First-principles data

With PBEsol, we obtain for TaTi$_3$CN$_3$ (#99) a lowest zone-center optical phonon frequency (negative if imaginary) of 137.0 cm^-1, a ρ$_{ab}$ (phonon-limited, 300 K) of 22.07 μΩ cm, an e-ph resistivity at 300 K (I ∥ c) of 19.42 μΩ cm, an EPC constant λ of 0.887 and a conduction-electron mean free path at 300 K of 3.348 nm.
Calculations on VAl$_2$W$_3$ (#123) with MACE-MPA-0 (machine-learned potential) yield a lowest zone-center optical phonon frequency (negative if imaginary) of 78.92 cm^-1.
Calculations on HfMoS$_3$Te (#156) with r²SCAN+D3(BJ) yield a lowest zone-center optical phonon frequency (negative if imaginary) of 22.55 cm^-1.
With PBEsol, we obtain for Mg$_4$ZnCdS$_6$ (#12) (at 15 GPa) a lowest zone-center optical phonon frequency (negative if imaginary) of 85.93 cm^-1, a mean clamped-ion dielectric constant of 6.673 and a long-wavelength index of refraction (isotropic average) of 2.583.